First-principles data

* the gas-phase reaction GaH2Me → GaH2 + Me: r²SCAN-D4//PBE0-D3(BJ) (remark: not checked against measurements) bond dissociation enthalpy at 298 K 294.3 kJ mol⁻¹
* non-crystalline Si3N4 with 4.3 surface NH2 and 4.3 surface NH per square nanometer, bis(ethylbenzene)molybdenum adsorbed on a full inhibitor layer of acetylacetone (enol) (bound by Hacac + NH2* → C5H7O2* + NH3; 3.4 per nm²), 1.16 nm² cell, gas at 10 Pa: transition-state theory on HSE06-D3(BJ)//r²SCAN+rVV10 (remark: not checked against measurements; one patch of a glass that a learned potential made; the slab has a lower form; with estimated vibrations) log₁₀ of the equilibrium fractional surface coverage of the undissociated molecule at 250 °C, reactions excluded -7.4
* tantalum metal (No. 229), freestanding 0.94-nm-thick (110)-oriented thin film, 4 atomic layers: DFT-r2SCAN (remark: not checked against measurements) energy per atom relative to the bulk crystal at 0 K 0.611 eV/atom, excess energy normalized by the nominal surface area at 0 K 2.53 J/m²
* single gas-phase pair of neutral Mg and V atoms, lowest electronic state found, head-on collision, by centre-of-mass energy: scalar-relativistic CCSD(T) (remark: not checked against measurements) distance of closest approach r0 at E = 1 eV 2.130 Å, distance of closest approach r0 at E = 3 eV 1.864 Å, distance of closest approach r0 at E = 30 eV 1.183 Å, distance of closest approach r0 at E = 100 eV 0.901 Å, distance of closest approach r0 at E = 300 eV 0.630 Å, distance of closest approach r0 at E = 1000 eV 0.4207 Å
* gas-phase dissociative electron attachment e⁻ + cod → C8H11 (SMILES [CH]1/C=C\CC/C=C\C1) + H⁻, parent molecule: 1,5-cyclooctadiene: r²SCAN-D4//ωB97X-D3(BJ) (remark: not checked against measurements) thermodynamic threshold energy at 0 K 2.62 eV
* amorphous Al2O3 with 7.2 F per nm², Al atom (in C2H6Al; bonded to 2 C, and to 2 F of the surface) of reacted AlMe3 (split into C2H6Al (on F) and CH3 (on Al)), coverage 0.90 per nm²: PBEsol ΔSCF on r²SCAN+rVV10 geometries (remark: its lab check passed, but had no case like this; one small patch, and a learned potential made the glass; the surface is metastable, as it has a lower form; other products may be lower) Al 2p3/2 CLS relative to the substrate component -0.25 eV
* CH3 adsorbate on a clean CoSi2(111) substrate ending in a Si/Co/Si trilayer, coverage 0.91 per nm², intact: RPBE min. d(C–Si), adsorbate C to surface Si 1.92 Å
* Si(001)-(2×1):H surface with SB steps of the rebonded type, bare only at the reaction site, reaction AsH2* + H* → AsH* + H2(g) (elimination from an adsorbed fragment; the group's H leaves with the other site's H) at two neighbouring rebonded atoms at a step's foot (Si-AsH2 and Si-H), 4.73 nm² cell: transition-state theory on HSE06-D3(BJ)//r²SCAN+rVV10 (remark: not checked against measurements; a spin crossing wasn't calculated) log10 of the rate constant in s⁻¹ at 400 °C -1.4, log10 of the rate constant in s⁻¹ at 600 °C 2.3, log10 of the rate constant in s⁻¹ at 800 °C 4.6, log10 of the rate constant in s⁻¹ at 1000 °C 6.2
* PbMgLi2 (No. 225), r2SCAN structure: r²SCAN + SOC + Boltzmann transport with a constant mean free path (remark: not checked against measurements) transverse ordinary magnetoresistance Δρ/ρ0 (three-axis mean, B × mean free path = 100 T·nm) 0.88 %, transverse ordinary magnetoresistance Δρ/ρ0 (three-axis mean, B × mean free path = 1000 T·nm) 34 %, longitudinal orbital magnetoresistance Δρ/ρ at Bℓ = 100 T nm, averaged over three axes 0.30 %, longitudinal orbital magnetoresistance Δρ/ρ at Bℓ = 1000 T nm, averaged over three axes 7.9 %
* Ga4La3Cl (No. 140), r2SCAN structure: LAK areal ballistic conductance for transport normal to the (001) plane 0.222 ×10¹⁵ S/m², areal ballistic conductance for transport normal to the (100) plane 0.187 ×10¹⁵ S/m², areal ballistic conductance for transport normal to the (110) plane 0.178 ×10¹⁵ S/m², areal ballistic conductance for transport normal to the (101) plane 0.216 ×10¹⁵ S/m², areal ballistic conductance for transport normal to the (111) plane 0.204 ×10¹⁵ S/m²
* Si3N4-covered Si(001), model's only N atom bonded to four Si in the amorphous Si3N4 in a stack: PBEsol on HSE06 geometries (remark: atoms' shifts narrowly missed their lab check; one small model of the interface) initial-state N 1s core-level shift relative to the mean line inside amorphous Si3N4 1.75 eV
* CaGaSn (P63/mmc), r2SCAN structure: LAK areal ballistic conductance for transport normal to the (0001) plane 0.0747 ×10¹⁵ S/m², areal ballistic conductance for transport normal to the (10-10) plane 0.0725 ×10¹⁵ S/m², areal ballistic conductance for transport normal to the (11-20) plane 0.0705 ×10¹⁵ S/m², areal ballistic conductance for transport normal to the (10-11) plane 0.0734 ×10¹⁵ S/m²
* Ni2HfSi2 (No. 139), r2SCAN structure: DFT-HSE06 resistivity–mean free path product for transport along a, constant-λ approximation 12.0 ×10⁻¹⁶ Ω m², (ρ₀λ)_c, constant mean free path 7.18 ×10⁻¹⁶ Ω m², resistivity times electron mean free path (same λ for all states, from the directional mean of the conductivity) 9.82 ×10⁻¹⁶ Ω m²
* amorphous mixed oxide of indium, gallium and zinc in the atomic proportions 1:4:1, O atom (bonded to 1 In, 1 Ga and 2 Zn; 3.59 Å from the defect) at an O vacancy holding one H (charge -1; as H on metal; the missing O was bonded to 1 In and 2 Ga; nearest metals Ga at 1.4 Å, In at 1.9 Å, Ga at 2.1 Å, In at 3.4 Å and Ga at 3.5 Å): LAK on r²SCAN geometries (remark: such values missed their lab check; a learned potential made the glass; metals trap two of the electrons, and in HSE06 such forms are almost never as stable as charge +1) oxygen-17 quadrupolar coupling C_Q -3.26 MHz
* monoclinic (P21/c) HfO2 with Nb on 12.5% of the cation sites and N on 6.25% of the anion sites, stress-free, one quasi-random Hf28Nb4O60N4 cell: r²SCAN+rVV10 average clamped static dielectric constant 19.6, smallest eigenvalue of the static εr tensor at zero strain change 15.5, intermediate principal static dielectric constant at constant strain 21.1, greatest principal value of the static relative permittivity tensor at zero strain change 22.3
* loss of one Cl atom from adsorbed BHCl to the Rh(111) surface, leaving BH* and Cl*: rev-vdW-DF2 (remark: this method missed its lab check) Ea from the adsorbed reactant 0.10 eV
* one Cr atom on free-standing monolayer graphene with a pore from four removed atoms (one C and its three nearest neighbours) edged by 6 atoms each bearing one H: HSE06+rVV10 on r²SCAN+rVV10 geometries (remark: not checked against measurements; a lower path may be missing; may not be converged; leaving the opening costs more) cross-layer diffusion barrier starting at the landing site 0.35 eV
* [Ge(C2H3O2)(OH)3(H2O)] species in an aqueous medium, trigonal bipyramidal, singlet, ligand bound by 1 carboxyl O; ligand, in any protonation state: acetate: ωB97M-V/SMD//B3LYP-D4 with no outer waters highest occupied orbital eigenvalue εH -10.573 eV, LUMO energy (may be a diffuse state) 0.555 eV, solvation free energy (continuum model) -95.8 kJ mol⁻¹, μ 4.89 D
* gas-phase dissociation B(NMe2) → B + NMe2: CCSD(T)//ωB97X-D3(BJ) (remark: not checked against measurements) bond dissociation energy at 0 K 5.13 eV
* gas-phase dissociative ionization e⁻ + Ru(allyl)(cod) → Ru(allyl) + cod⁺ + 2 e⁻, cod: 1,5-cyclooctadiene: r²SCAN-D4//ωB97X-D3(BJ) (remark: not checked against measurements) thermodynamic threshold energy at 0 K 11.62 eV
* OH-covered Cu2O(100) (5.6 bridging OH per nm²), a model for native Cu oxide, reaction RuO4 → RuO3* + O*, 1.43 nm² cell, gas at 10 Pa: transition-state theory on HSE06-D3(BJ)//r²SCAN+rVV10 (remark: r2SCAN+rVV10 missed its lab check on sticking probabilities; a lower path may exist; a spin crossing wasn't calculated; a structure isn't fully relaxed; an electron probably moves on adsorption; its electronic state is in doubt; the product can fall back, so it assumes a further step that takes 1 s; with estimated vibrations) lg(r_net / s⁻¹) per site, competing pathways excluded, T = 150 °C -11.4, lg(r_net / s⁻¹) per site, competing pathways excluded, T = 250 °C -9.4, lg(r_net / s⁻¹) per site, competing pathways excluded, T = 350 °C -8.7, lg(r_net / s⁻¹) per site, competing pathways excluded, T = 450 °C -9.2
* Co(0001) clean surface, reaction Ru(dmbd)(CO)3 → Ru(dmbd)(CO)2* + CO* (dissociative adsorption; dmbd = 2,3-dimethylbutadiene), 0.84 nm² cell: r²SCAN+rVV10 ΔE_ZPE of the intrinsic activation barrier (adsorbed state → TS) -0.01 eV, ZPE correction to the transition state energy, referenced to the separated reactants -0.05 eV, ΔZPE_ads before reaction -0.04 eV, ZPE correction to the reaction energy, separated reactants → product -0.04 eV
* amorphous In-Ga oxide (In:Ga = 1:5), O atom (bonded to 3 Ga; 3.09 Å from the defect) at interstitial H (charge -1; as a hydroxyl; nearest metals Ga at 2.6 Å, Ga at 2.6 Å, Ga at 2.7 Å, Ga at 2.8 Å and Ga at 2.8 Å): LAK on r²SCAN geometries (remark: such values missed their lab check; a learned potential made the glass; metals trap two of the electrons, and in HSE06 such forms are almost never as stable as charge +1; includes a lasting rearrangement of the glass) oxygen-17 quadrupolar coupling C_Q -3.68 MHz
* Sc_Hf at the 180° domain wall on (010) in polar orthorhombic HfO2 (space group Pca2_1), with the tetragonal pattern kept and the polar layers in register, charge -1, defect at (0, 0, 0) of the non-polar parent's cell, one defect per 53 Å² of wall, wall moving with oxygen staying in its cation tetrahedron: r²SCAN on r²SCAN+rVV10 geometries (remark: not checked against measurements; uncorrected for its images' field, which can attract the wall) barrier to the wall stepping through the defect in the more favorable direction 0.208 eV, Ea for the wall step through the defect, harder direction 0.305 eV, overall activation energy for the domain wall to cross the defect, easier direction 0.433 eV, overall activation energy for the domain wall to cross the defect, harder direction 0.433 eV
* cubic scandium(III) oxide (No. 206), point defect C_{O}: G0W0@r²SCAN + r²SCAN relaxation energies (remark: the host's gap may be too narrow; not converged with the cell's size; not checked against measurements) (−1/−2) CTL above the VBM 4.10 eV
* the reaction HCl* → Cl* + H* on Al/Co-terminated CoAl(110): optB88-vdW//rev-vdW-DF2 (remark: the same calculation in rev-vdW-DF2 missed its lab check; the saddle is mainly another motion than the bond's breaking) Ea from the adsorbed reactant 0.06 eV, transition-state energy referenced to the vapour-phase reactant -0.23 eV
* amorphous mixed oxide of indium, gallium and zinc in the atomic proportions 2:1:2, O atom (bonded to 2 In, 1 Ga and 1 Zn; to 1 In, 1 Ga and 2 Zn without the defect; 2.23 Å from the defect) at an O vacancy holding one H (charge -1; as H on metal; the missing O was bonded to 1 In, 1 Ga and 2 Zn; nearest metals Ga at 1.5 Å, In at 1.9 Å, Zn at 2.2 Å, In at 3.0 Å and In at 3.6 Å): HSE06 on r²SCAN geometries (remark: such values missed their lab check; a learned potential made the glass; metals trap two of the electrons, and in HSE06 such forms are almost never as stable as charge +1) oxygen-17 quadrupolar coupling C_Q 2.58 MHz
* single gas-phase pair of neutral Na and Ta atoms, lowest electronic state found, head-on collision, by centre-of-mass energy: scalar-relativistic MP2 (remark: not checked against measurements; lacks spin-orbit coupling, which matters here; less sure, as one determinant describes the pair poorly) distance of closest approach r0 at E = 1 eV 2.199 Å, distance of closest approach r0 at E = 3 eV 1.910 Å, distance of closest approach r0 at E = 10 eV 1.557 Å
* the reaction CH2N* → HCN* + H* on Al-terminated γ-TiAl(110): harmonic transition-state theory on rev-vdW-DF2 (remark: this method missed its lab check on barriers) log₁₀ of the forward rate constant kf (s⁻¹) at 200 °C 7.8, log₁₀ of the forward rate constant kf (s⁻¹) at 300 °C 8.7, log₁₀ of the forward rate constant kf (s⁻¹) at 400 °C 9.3, 300 °C reverse rate constant per site at unit coverages, log10(k/s⁻¹) 6.1
* a free-standing (110) film of 8 cation layers cut from polar orthorhombic (Pca21) Hf0.5Zr0.5O2, polar axis c, Hf and Zr in alternate planes, with 1 × (O replaced by 2 Cl) on each face per 37 Å² cell: r²SCAN+rVV10 (remark: not checked against measurements) tensile surface stress along the 5.06 Å in-plane lattice vector (compression negative) -1.70 N/m, transverse surface stress (90° to the 5.06 Å cell axis, tensile > 0) 0.32 N/m, absolute in-plane shear surface stress parallel to the 5.06 Å cell edge 0.01 N/m
* otherwise chlorine-covered germanium (001)-(2×1) surface, reaction GeH4(g) → GeH3* + H* (dissociative adsorption) at the two atoms of one dimer (bare Ge and bare Ge), 2.56 nm² cell: HSE06-D3(BJ)//r²SCAN+rVV10 (remark: r2SCAN+rVV10 missed its lab check on barriers) activation barrier from the adsorbed state 1.03 eV, apparent activation energy (TS relative to the separated reactants) 0.30 eV
* gaseous AlCl2(NEt2), name: dichloro(diethylamido)aluminium: ωB97M-V//ωB97X-D3(BJ) N 2p contribution to the orbital from which the electron is removed in vertical ionisation 69 %, C 2p contribution to the orbital from which the electron is removed in vertical ionisation 12 %, H 1s contribution to the orbital from which the electron is removed in vertical ionisation 8 %, Al 3p contribution to the orbital from which the electron is removed in vertical ionisation 4 %, RMS radius of the vertically ionized orbital 1.6 Å